Calculated properties

crystal; symmetry; system; method; remark; result
protolytic equilibrium [Hf(H3SiO4)2(OH)2(H2O)2] ⇌ [Hf(H3SiO4)2(OH)3(H2O)]⁻ + H⁺ in aqueous medium; -; ligand, in any protonation state: silicate; ωB97M-V/C-PCM//B3LYP-D4 with no outer waters and a literature proton hydration energy; the same calculation in ωB97M-V/SMD missed its lab check; acid dissociation exponent at 25 °C 4.6
wurtzite GaN; -; complex of substitutional B on the Ga site and F at an interstitial site (B(Ga)–F(i)), charge 0, C1 but nearly Cs symmetry, local vibrational mode: the 3rd highest of 7; HSE06 at r²SCAN's lattice; may lie within the host's longitudinal optical band; harmonic vibrational frequency 798 cm-1
gas-phase protolysis Cu(hfac)(vtms) + HI → Cu(vtms)I + Hhfac; -; Hhfac: hexafluoroacetylacetone (enol), hfac: hexafluoroacetylacetonate, vtms: vinyltrimethylsilane, SiC5H12; ωB97X-D3(BJ); -; "Cu–O bond distance (reacting bond, first reactant) 1.97 Å; Mayer bond order in reactant 1 of the Cu–O bond involved in the reaction 0.84; Hirshfeld atomic charge on copper in reactant 1 0.46 e; H–I bond length (reacting bond, second reactant) 1.61 Å; MBO(H–I) for the reacting bond in the second reactant 0.99"
monoclinic HfO2; P21/c; complex of substitutional Zr on the Hf site and Li at an interstitial site (Zr(Hf)–Li(i)), charge +1, atom: O with 1 Li at 1.81 Å, 2 Hf at 2.11 Å and 1 Zr at 2.18 Å, 1.8 Å from the defect; DFT-r2SCAN; -; "ground-state q_Bader(O) -1.35 e; Δq_Bader(O) relative to the pristine bulk -0.06 e"
MFM capacitor at V = 0 (film: Pca21 Hf0.5Zr0.5O2 (001), both electrodes: W (110)); -; t = 8 cation planes, ordered alloy, bcc W lattice-matched to the film by strain, abrupt single-domain model, P counted from cubic fluorite and pointing bottom to top, interstitial H between planes 2 and 3 (cation planes, from the bottom), one per 79 Å² of interface, uncharged cell; r²SCAN+rVV10; not checked against measurements; "hydrogen insertion energy referenced to H2 at 0 K, uncorrected 1.12 eV; number of electrons accepted from the defect by the atoms of the bottom electrode itself, from Bader charge analysis 0.17; Bader electron transfer from the defect to the top electrode atoms 0.05; Bader charge of the added H 0.59 e"
reaction Rh(cyclo[CCH2CH2CHCHCH2CH2CH])(acac)* → Rh(acac)* + cyclo[CCH2CH2CHCHCH2CH2CH]* on Rh(211); -; acac: acetylacetonate; RPBE//rev-vdW-DF2; an adsorbate's ring lies on the surface, and has nearly left its metal; transition-state energy relative to the adsorbed reactant 0.04 eV
CH3NCH2 on Si-terminated NbSi2(10-12) with 13.7 preadsorbed Si atoms per nm²; -; in-plane cell area 1.53 nm²; r²SCAN+rVV10//rev-vdW-DF2; "the same calculation in rev-vdW-DF2 missed its lab check on clean surfaces; the surface itself rearranges; the layer rearranges into a lower form than its reference"; "adsorption energy ΔE_ads (exothermic negative) -2.13 eV; change in E_ads with respect to the pristine surface (positive = less strongly bound) -0.16 eV"
(010) β-Ga2O3 hydroxylated to 5.8 bridging and 5.8 terminal OH/nm²; -; "surface O atom (bonded to H and Ga, and to Zn of the adsorbate; level with the adsorbate-free surface's top heavy atom; one of 2 alike) beside the adsorbed product of the step O-ZnEt* + H2O → O-Zn(OH)* + C2H6 (earlier: ZnEt2 binds at O-H and loses Et as C2H6), surface concentration Γ = 0.73 nm⁻²"; PBEsol ΔSCF on r²SCAN+rVV10 geometries; "its lab check passed, but had no case like this; the product may have lower forms"; "O 1s binding energy (referenced to the vacuum level of the adsorbate-free surface, calibrated to one measured line) 537.24 eV; ΔBE(O 1s) vs. the substrate peak 1.47 eV"
amorphous Ga-Zn oxide (Ga:Zn = 1:1); -; "Zn atom (bonded to 4 O; 3.24 Å from the defect) at an O vacancy holding one H (charge -1; as H on metal; the missing O was bonded to 2 Ga and 2 Zn; nearest metals Ga at 1.1 Å, Ga at 1.7 Å, Zn at 2.3 Å, Zn at 2.4 Å and Zn at 3.5 Å)"; LAK on r²SCAN geometries; "such values missed their lab check; a learned potential made the glass; metals trap two of the electrons"; C_Q (e²qQ/h) of ⁶⁷Zn 37.5 MHz
aqueous reaction of the HF2⁻ ion with WO2(OH)-NHWO2OH (a model cluster for the oxidised surface of tungsten nitride) that breaks the W–N bond; -; 3 additional explicit waters, etchant concentration 1 mol/L, via initial coordination of the entering group to the metal; r²SCAN-D4/SMD//B3LYP-D4; "this method missed its lab check; the change with temperature is unreliable; the metal has fewer neighbors than in many solids, so may react far more easily than its film; the metal may hold too few waters; ωB97M-V's barriers on metals are below measured ones; forms with a further bridge, which can be much lower, were left out"; base-10 logarithm of the per-bond Eyring rate in s⁻¹ at 80 °C and an etchant concentration of 1 mol L⁻¹ 9.2
amorphous In-Ga-O with In:Ga = 1:1; -; "O atom (bonded to 3 In and 1 Ga; 2.86 Å from the defect) at an O vacancy holding two H (charge 0; as two H on metals; the missing O was bonded to 2 In and 1 Ga; nearest metals Ga at 1.7 Å, In at 2.2 Å, In at 2.2 Å, In at 3.6 Å and Ga at 3.7 Å)"; DFT-r2SCAN; "such values missed their lab check; a learned potential made the glass"; "electric quadrupole coupling constant C_Q of the O-17 nucleus 1.55 MHz; quadrupolar asymmetry parameter η_Q 0.52"
TiBr4 + TiCl4 → TiBr3Cl + TiBrCl3 ligand-exchange transition state in the gas phase; -; S = 0 pathway, step 2 of 2; ωB97X-D3(BJ); -; "abs(ν_imag) 51 cm-1; overall charge on the first reactant's atoms by Hirshfeld (stockholder) partitioning 0.03 e"
H/Ge(111) at a coverage of one H on every top-layer Ge atom; -; etch step (*Ge)SiBr3 + HF(g) + H2O(g) → *GeH + H2O(g) + SiBr3F(g) (HF breaking the last Si-Ge back bond, with H2O as the proton's relay), simulation cell of 1.25 nm²; HSE06-D3(BJ)//r²SCAN+rVV10 with a ωB97M-V cluster correction; "r2SCAN+rVV10 missed its lab check on barriers; a higher saddle may lie on the way; the saddle covers only a later part of the step; the saddle covers only part of the step"; reverse barrier from the adsorbed products 2.30 eV
near-interfacial C-site Si in the SiO2/4H-SiC(11-20) system; -; in 4H-SiC, 2.0 Å from interface 1, site coordinated by 4 Si; TASK; "one site in one model; shallow levels aren't counted; includes a wider rearrangement of the stack"; "q(E_F = E_VBM), 4H-SiC 2 e; q at E_F = E_CBM (4H-SiC) 0.00 e"
amorphous Ga-Zn-O with Ga:Zn = 2:1; -; "Zn atom (bonded to 4 O; 3.83 Å from the defect) at interstitial H (charge -1; as H on metal; nearest metals Zn at 1.7 Å, Ga at 1.7 Å, Ga at 2.8 Å, Ga at 3.0 Å and Ga at 3.4 Å)"; LAK on r²SCAN geometries; "such values missed their lab check; a learned potential made the glass; usually not the lowest form at this charge"; C_Q (e²qQ/h) of ⁶⁷Zn 15.4 MHz
amorphous solid Mo54N36O10; -; quenched from the melt; LDA on PBEsol geometries; "not fully relaxed; a learned potential made the glass"; N(E_F) 0.48 states/(eV atom)